Simulation summary

GaN(0001) covered with ¾ Cl per top-layer Ga, recoil ejection of N from the surface, N bonded to 4 Ga atoms of the slab and 2.76 Å lower than the highest atom, initial velocity along the outward normal, 1.05 nm² supercell, T = 0 K by r²SCAN => mean length of its N-Ga bonds to the surface (before the kick) 1.97 Å, Bader charge of the kicked N (before the kick) -1.56 e, mean Bader charge of the Ga bonded to it (before the kick) 1.61 e